Simulation summary

Pb2GeSi9C12 (P3m1) / PW91 (remark: doubtful: it includes the strain energy of another functional's geometry) / E_f: 0.17 eV/atom
InGaSSe (R3m, #160), 2D slab, 2-layer stack / PBE+D3(BJ) (remark: doubtful) / CBM depth below vacuum: 4.95 eV
Bi₂Sb₂S₃Te₃ (Cm, #8) / PBE+D3(BJ) / volume per atom: 27.9 Å³ per atom
ThCr2Si2-type BaPd2As2 (I4/mmm), K substituting for Ba, 1 in 5 / DFT (PBE) / density of states within about 0.4 eV of the Fermi energy: 0.533 states/eV per atom